Calculated properties

With vdW-DF3-opt1, we obtain for Ba4Sc2TaSnO12 (No. 139) (remark: doubtful: it includes the strain energy of another functional's geometry) an energy of mixing from Ba2ScSnO6 and Ba2ScTaO6 in the P4/mmm structure of -17.84 meV/atom. Calculations on Pd2NiGe4 (11-20) (No. 166) (9.6 Å film) with hybrid DFT (HSE06) yield a work function of 4.69 eV.